Computed values

According to PBEsol, Ge1 O4 Sc2 (Fd-3m) (at 4 GPa) has a volume of 12.6 Å³ per atom.

According to rSCAN, In4Se3 (R-3m) (on the lattice of Bi4Se3) has a density of states within about 0.2 eV of the Fermi level of 0.324 states/eV per atom.